Calculations on C10H4N2S2 (P-1) with r2SCAN+rVV10 yield an elastic constant (C11) of 19.5 GPa, an elastic constant (C12) of 7.7 GPa, an elastic constant (C13) of 6.6 GPa, an elastic constant (C22) of 45.4 GPa, an elastic constant (C23) of 18.2 GPa and an elastic constant (C33) of 28.7 GPa.

Calculations on AgBi (P2_1/m) with r2SCAN+rVV10 yield a nearest neighbours (Ag–Ag) of 2.83 Å and a nearest neighbours (Ag–Bi) of 2.95 Å.

Calculations on C13H6HgN4OS2 (C2/c) with r2SCAN+rVV10 yield a mean Bader charge (Hg) of 0.72 e, a mean Bader charge (C) of 0.34 e, a mean Bader charge (O) of -1.17 e, a mean Bader charge (N) of -1.30 e, a mean Bader charge (H) of 0.12 e and a mean Bader charge (S) of 0.23 e.

With DFT (r2SCAN), we obtain for TiNi12Sn3 (P4/mmm) an interband ε2 (3 eV) of 12 and an interband ε2 (5 eV) of 7.8.